Ca<sub>3</sub>HfP<sub>2</sub>Se<sub>2</sub> [R-3m], (01-18)-oriented surface, slab: large by the study of adsorption in HSE06 (starting from r2SCAN+rVV10's structures) -> HSE06 adsorption energy of H<sub>2</sub>O -0.69 eV
Yb-Pt-In-Ga compound YbPtInGa [Pnma] by r²SCAN -> shear modulus 27 GPa, E 73 GPa
high-pressure cubic PdF<sub>2</sub> by r2SCAN0 -> theoretical band gap 4.7 eV
BaLa<sub>5</sub>AlSnN<sub>2</sub> [P4/mmm] by r²SCAN -> mass per unit volume 6.04 g/cm³, energy above the convex hull of competing phases 77 meV per atom, cohesive energy per atom 4.73 eV atom⁻¹, total density of states (TDOS) at E<sub>F</sub> 0.45 per eV per atom
CoNi<sub>2</sub>Si<sub>3</sub> (cobalt nickel silicide) [Cmmm], (111)-oriented surface by r²SCAN -> surface energy σ 1.9 J/m2
Rb<sub>5</sub>Li<sub>4</sub>CuMg<sub>2</sub>Zn<sub>3</sub>TeS<sub>9</sub> [Imm2] by r2SCAN+rVV10 -> magnetic moment per atom 0.0 Bohr magnetons per atom
ZnAlON [P2<sub>1</sub>/c] by r²SCAN -> mass per unit volume 4.43 g/cm³, energy above the convex hull of competing phases 44 meV per atom, cohesive energy per atom 4.82 eV atom⁻¹
Sc<sub>3</sub>Te<sub>4</sub> (scandium telluride) [R-3m], (0001)-oriented surface by r2SCAN+rVV10 -> WF 4.9 eV
Ni-Pt-Ga compound Ni<sub>2</sub>PtGa<sub>3</sub> [Cmmm], (001)-oriented surface, nonmagnetic calculation by PBEsol -> surface energy σ 1.4 J/m2
Mn<sub>12</sub>In<sub>4</sub>B<sub>3</sub> (manganese indium boride) [Im-3m], H interstitial by r²SCAN -> ΔM<sub>tot</sub> of the cell on adding one H atom -1.19 μ_B, net magnetic moment reduction caused by one added H atom 1.19 μ_B
La<sub>5</sub>IrS<sub>4</sub> (lanthanum iridium sulfide) [I4/m] by RPBE (remark: −0.25 eV on another face) -> RPBE adsorption energy of N -0.49 eV
Ba2LuHfHO5 [P4/mmm] by HSEsol -> magnetic moment per atom 0.0 Bohr magnetons per atom
La2InGe2 [P4/mbm], (110) surface by r2SCAN+rVV10 -> WF 3.3 eV
Cs<sub>2</sub>In<sub>2</sub>SiSe<sub>6</sub> [I4/mcm] by HSE06 -> formation energy from the elements -1.0 eV atom⁻¹
K<sub>2</sub>Pb<sub>2</sub>Te<sub>3</sub> (potassium lead telluride) [I2<sub>1</sub>3] by r2SCAN+rVV10 -> magnetic moment per atom 0.0 Bohr magnetons per atom
Ba<sub>2</sub>LaZr<sub>3</sub>AsO<sub>8</sub> [Pmma], H interstitial by r2SCAN, against HSE06's band edges -> donor transition level below the conduction band minimum 0.35 eV, acceptor level position above E<sub>v</sub> 1.34 eV, depth ΔE of the deepest defect level from the closer of E<sub>c</sub> and E<sub>v</sub> 0.35 eV, defect formation energy of interstitial hydrogen in the +1 charge state for E<sub>F</sub> at the top of the valence band 0.20 eV
PbBi<sub>2</sub>S<sub>4</sub> (lead bismuth sulfide) [P-6] by r2SCAN+rVV10 -> mass per unit volume 7.02 g/cm³, energy above the convex hull of competing phases 20 meV per atom, cohesive energy per atom 3.41 eV atom⁻¹; vs experiment: PbBi2S4 (galenobismutite, Pnma): density = 7.04 g/cm³
Mo<sub>16</sub>N<sub>21</sub> (molybdenum nitride) [P-62m] by r²SCAN -> compression modulus 331 GPa
FePt4Ga3 [R3] by r²SCAN -> maximum local magnetic moment 3.48 μ_B, volume magnetization μ<sub>0M</sub> 0.00 T, unsigned degree of spin polarisation at E<sub>F</sub> 0.00 %, energetic preference for ferromagnetism over the lowest-lying alternative ordering -67 meV per magnetic atom
AgCuIn<sub>2</sub>Te<sub>4</sub> (silver copper indium telluride) [I-42m] by r2SCAN+rVV10 -> mean atomic volume 32 A^3/atom
Ni<sub>2</sub>Mo<sub>3</sub>O<sub>12</sub> (nickel molybdenum oxide) [Pbcn] by r2SCAN+U -> formation energy from the elements -1.6 eV atom⁻¹
Ga<sub>3</sub>CrO<sub>6</sub> (gallium chromium oxide) [P2<sub>1</sub>/m] by r2SCAN+U -> maximum local magnetic moment 2.43 μ_B, volume magnetization μ<sub>0M</sub> 0.00 T, energetic preference for ferromagnetism over the lowest-lying alternative ordering -1 meV per magnetic atom
Cu<sub>11</sub>Se<sub>6</sub> (copper selenide) [P-1] by r²SCAN -> mean atomic volume 18 A^3/atom
YCdAsSe [P-3] by r2SCAN+rVV10 -> formation energy from the elements -1.2 eV atom⁻¹